Pd₆Pt₅In in Cmmm by r²SCAN -> N(E_F) 1.23 per eV per atom